First-principles data

1. wurtzite carborundum: r2SCAN (remark: doubtful: it includes the strain energy of another functional's geometry) total energy with respect to the P3m1 structure 2.99 meV atom⁻¹